Computed values

## thermal ALD CoSi$_{2}$ film deposited on the cobalt/silicon-terminated (110) face of CoSi$_{2}$ by pulsing Co(Me-amd)2 first and SiH$_{3}$Cl second, doses: 10 Pa for 2 s then 100 Pa for 10 s, with 5 s purges, Me-amd: N,N'-dimethylacetamidinate
a mean-field microkinetic model on RPBE//rev-vdW-DF2 (worse than guessing on published processes) results
remark: this model missed its lab check; the model has no sink for the precursor's carbon, so any that stays limits growth; saturation is unsure, as dense layers rebuild the surface; no growth of CoSi2; that may be false, as this functional puts deposition too far uphill
net GPC (Co, 200 °C): 0.00 atoms/nm²
net GPC (Si, 200 °C): 0.00 atoms/nm²
net GPC (Co, 300 °C): 0.00 atoms/nm²
net GPC (Si, 300 °C): 0.00 atoms/nm²
net GPC (Co, 400 °C): 0.00 atoms/nm²
net GPC (Si, 400 °C): 0.00 atoms/nm²

## AB-type Co-on-Co(0001) thermal ALD (A = Co(acac)2, B = Al(CH$_{3}$)$_{3}$), doses: 10 Pa for 2 s then 100 Pa for 10 s, with 5 s purges, acac: acetylacetonate
a mean-field microkinetic model on r2SCAN+rVV10//rev-vdW-DF2 (worse than guessing on published processes) results
remark: this model missed its lab check; the model has no sink for the precursor's carbon, so any that stays limits growth; the precursor may be bound too weakly, as this method favours another spin; saturation is unsure, as dense layers rebuild the surface; no growth of Co, with solid C favoured; that may be false, as this functional puts deposition too far uphill
net GPC (Co, 200 °C): 0.00 atoms/nm²
net GPC (Co, 300 °C): 0.00 atoms/nm²